Q: What does a mean-field microkinetic model on rev-vdW-DF2 (worse than guessing on published processes) give for thermal ALD of Rh on Rh(100) from RhCp(CO)2, then O3, then H2 (doses: 10 Pa for 2 s then 100 Pa for 10 s then 100 Pa for 10 s, with 5 s purges) (remark: this model missed its lab check; the precursor already loosens a ligand as it lands; the model has no sink for the precursor's carbon, so any that stays limits growth; saturation is unsure, as dense layers rebuild the surface; self-limited growth)?
A: The net areal density of Rh atoms added per cycle at 100 °C is 0.50 atoms/nm², the net areal density of Rh atoms added per cycle at 200 °C is 6.2 atoms/nm², the net areal density of Rh atoms added per cycle at 300 °C is 4.2 atoms/nm² and the net areal density of Rh atoms added per cycle at 400 °C is 3.3 atoms/nm².